With PBEsol, we obtain for CuF$_{6}$Rb (R-3m, No. 166) an enthalpy of formation of -1.4 eV atom⁻¹. Calculations on Al$_{2}$GaLaZn (I4mm, No. 107) with r2SCAN+D3(BJ) (remark: doubtful: it includes the strain energy of another functional's geometry) yield an enthalpy of formation of -0.6 eV atom⁻¹. With PBEsol, we obtain for ZrNi2Si2 (I4/mmm) an enthalpy of formation of -0.9 eV atom⁻¹. Calculations on NbMoRuIr5 (Pmm2) with mBEEF (remark: doubtful: it includes the strain energy of another functional's geometry) yield an enthalpy of formation of -0.4 eV atom⁻¹.